First-principles data

Compound, System, Theory, Remark, Result
V_O+N near the a-Al₂O₃/ZnO(112̄0) interface, 0.5 Å from interface 1 on the ZnO side, HSE06, one site in one model; not checked against measurements, "reaction energy ΔE of passivation by atom exchange with N₂ molecules, for a Fermi level in the middle of the ZnO band gap (ΔE < 0 if exothermic) 1.99 eV; passivation reaction energy (negative if exothermic) from NH₃, releasing 3/2 H₂, Fermi level at mid-gap of ZnO 3.10 eV"
Ge-Ge + N complex at a regular bond near the GeO₂/Ge(001) interface, 1.1 Å from interface 1 on the Ge side, r²SCAN, one site in one model; the defect moves or rebonds away from this site; includes a wider rearrangement of the stack; not checked against measurements, "ΔE_rxn for passivation (ref. molecular N₂, E_F at Ge midgap, neg. = exothermic) 1.25 eV; defect passivation energy with NH₃ as the reactant and 3/2 H₂ as the byproduct (Fermi energy at the center of the germanium bandgap, negative if exothermic) 2.24 eV"